We ran rev-vdW-DF2//r²SCAN+rVV10 on the etch step (*O)SiF3 + HCl(g) → *OH + SiClF3(g) (HCl breaking the last Si-O back bond; once the site has reacted with 2 HF) on F/α-cristobalite SiO2(101) at a coverage of 4.9 nm⁻² (1.63 nm² cell) (remark: r2SCAN+rVV10 missed its lab check on barriers) and found that its activation barrier (from the adsorbed state) is 1.35 eV, its transition-state energy (relative to the separated reactants) is 1.08 eV, its reverse barrier (from the adsorbed products) is 1.02 eV and its overall barrier (largest rise from any state to a later one, desorption included) is 1.35 eV.